Calculated properties

O2Si (110) surface (space group I-42d) by r²SCAN → surface energy 1.1 J/m2 [measured: O2Si (amorphous): mean surface energy = 0.27 J/m² (surface enthalpy)]
FeGaO3 (10-14) surface (space group P63/mmc) by r²SCAN+U → surface energy 0.9 J/m2
Al4Fe3Si (100) surface (space group C2/c) by r²SCAN (remark: perhaps lowered by a distortion) → surface energy 0.9 J/m2
InSnV6 (201) surface (space group Pm-3) by r²SCAN → surface energy 2.0 J/m2
B4Fe3MnPt (112) surface (space group P42mc) by r²SCAN → surface energy 2.0 J/m2
half-Heusler AsMnNi (100) surface by r²SCAN → surface energy 1.4 J/m2
Fe7Ge (411) surface (space group Im-3m) by r²SCAN+rVV10 → surface energy 2.7 J/m2
BIr (103) surface (space group I41md) by r²SCAN → surface energy 1.8 J/m2
Be3Si20Sr4 (111) surface (space group Pm-3n) by r²SCAN → surface energy 0.9 J/m2
Al6O12Tc (0001) surface (space group R-3) by r²SCAN → surface energy 1.3 J/m2
MnO6Ru2 (100) surface (space group P42/mnm) by r²SCAN → surface energy 1.6 J/m2
Mn2ScTi4 (11-26) surface (space group R-3m) by r²SCAN (remark: perhaps lowered by a distortion) → surface energy 1.8 J/m2